Formula; Symmetry; Case; Functional; Result
intermetallic CoNiAl₂; -; (110) slab, about 10 Å thick, with Mn for the outermost Al; GGA-PBE; "mean nearest-neighbor separation 2.446 angstrom; vertical height h between the lowest and highest atoms 8.260 angstrom; distance from a substituted site to the nearest host atom in the film 2.477 angstrom"
LiIrGa2; Fm-3m; (110) surface, 4.3 Å film; r²SCAN; "mean nearest-neighbor separation 2.534 angstrom; vertical distance between the film's topmost and bottommost nuclei 2.820 angstrom; shortest interatomic distance 2.453 angstrom"